When B2NP (space group No. 187) is calculated with SevenNet-l3i5+D3(BJ) (machine-learned potential) (remark: doubtful: it relaxed to a cell whose proportions differ from the given one's by over 8%; without LO-TO splitting), the highest zone-center phonon is 1198 cm-1.
When Pt2ThSi2 (space group No. 129) (-3% biaxial strain in the (001) plane) is calculated with CHGNet 0.3.0 (machine-learned potential) (remark: without LO-TO splitting), the highest zone-center phonon is 282 cm-1.